First-principles data

Within r²SCAN+rVV10, a free-standing (110) film of 8 cation layers cut from polar orthorhombic (Pca21) Hf0.5Zr0.5O2 (polar axis c, Hf and Zr in alternate planes, with 3 HCl taken up on each face per 37 Å² cell) (remark: not checked against measurements) is found to have a surface stress along the cell's 5.06 Å edge (positive if tensile) of -2.61 N/m, a surface stress perpendicular to the cell's 5.06 Å edge (positive if tensile) of -1.76 N/m and a magnitude of the shear surface stress along the cell's 5.06 Å edge of 0.00 N/m.